Q: What does DFT-HSE06 give for an indium–fluorine defect pair (InSn–FO) in rutile O2Sn [P4_2/mnm] (charge +1, spin 1/2, about Cs symmetry, nucleus: F with 2 Sn at 2.16 to 2.17 Å and 1 In at 2.32 Å, part of the defect, 3.33 Å from the atom with the most spin) (remark: in a test radical the isotropic part was over 25% off the all-electron value)?
A: The principal value of A(¹⁹F) with the smallest magnitude is -1.20 MHz, the ¹⁹F principal hyperfine coupling constant (intermediate in magnitude) is -4.34 MHz, the largest-magnitude ¹⁹F HFC tensor principal component is -4.98 MHz and the core-polarisation correction to a_iso(¹⁹F) is 0.71 MHz.

Q: What does DFT-HSE06 give for a niobium–fluorine defect pair (NbHf–FO) in monoclinic HfO2 [P2_1/c] (charge 0, spin 1, on the O site with 3 Hf at a mean 2.08 Å, about C1 symmetry, nucleus: F with 2 Hf at 2.12 to 2.23 Å and 1 Nb at 2.22 Å, part of the defect, 2.22 Å from the atom with the most spin) (remark: in a test radical the isotropic part was over 25% off the all-electron value)?
A: The principal value of A(¹⁹F) with the smallest magnitude is -5.99 MHz, the ¹⁹F principal hyperfine coupling constant (intermediate in magnitude) is -17.9 MHz, the largest-magnitude ¹⁹F HFC tensor principal component is 20.0 MHz and the core-polarisation correction to a_iso(¹⁹F) is -7.23 MHz.

Task: estimate the DFT-HSE06 result for a niobium–fluorine defect pair (NbZr–FO) in monoclinic O2Zr (charge +1, spin 1/2, on the O site with 3 Zr at a mean 2.09 Å, about C1 symmetry, nucleus: F with 2 Zr at 2.15 to 2.28 Å and 1 Nb at 2.23 Å, part of the defect, 2.23 Å from the atom with the most spin) (remark: in a test radical the isotropic part was over 25% off the all-electron value).
Answer: principal value of A(¹⁹F) with the smallest magnitude -15.5 MHz, ¹⁹F principal hyperfine coupling constant (intermediate in magnitude) -18.8 MHz, largest-magnitude ¹⁹F HFC tensor principal component 49.7 MHz and core-polarisation correction to a_iso(¹⁹F) -10.1 MHz

Task: estimate the DFT-HSE06 result for a defect pair of silicon-site vanadium and carbon-site fluorine in 4H-CSi (4H polytype, charge +3, spin 1/2, on the quasi-cubic site of C and the quasi-cubic site of Si, about C1 symmetry, nucleus: F with 1 Si at 1.82 Å, part of the defect, 2.82 Å from the atom with the most spin) (remark: rough, as it's sensitive to the k-mesh; in a test radical the isotropic part was over 25% off the all-electron value).
Answer: principal value of A(¹⁹F) with the smallest magnitude 1.36 MHz, ¹⁹F principal hyperfine coupling constant (intermediate in magnitude) -1.98 MHz, largest-magnitude ¹⁹F HFC tensor principal component 6.61 MHz and core-polarisation correction to a_iso(¹⁹F) 0.04 MHz

Q: What does DFT-HSE06 give for a fluorine–chlorine defect pair (FO–ClO) in α-Al2O3 (charge +1, spin 1/2, about C1 symmetry, nucleus: F with 2 Al at 1.77 to 1.81 Å, part of the defect, 2.51 Å from the atom with the most spin) (remark: this charge is never the stable one; in a test radical the isotropic part was over 25% off the all-electron value)?
A: The principal value of A(¹⁹F) with the smallest magnitude is 1401 MHz, the ¹⁹F principal hyperfine coupling constant (intermediate in magnitude) is 1406 MHz, the largest-magnitude ¹⁹F HFC tensor principal component is 1732 MHz and the core-polarisation correction to a_iso(¹⁹F) is -44.9 MHz.

Task: estimate the DFT-HSE06 result for F on N's site next to Fe on Ga's site in wurtzite GaN [P63mc] (charge +1, spin 2, about Cs symmetry, nucleus: F with 3 Ga at 2.09 to 2.14 Å, part of the defect, 2.68 Å from the atom with the most spin) (remark: in a test radical the isotropic part was over 25% off the all-electron value).
Answer: principal value of A(¹⁹F) with the smallest magnitude -22.2 MHz, ¹⁹F principal hyperfine coupling constant (intermediate in magnitude) -28.4 MHz, largest-magnitude ¹⁹F HFC tensor principal component -28.7 MHz and core-polarisation correction to a_iso(¹⁹F) -0.61 MHz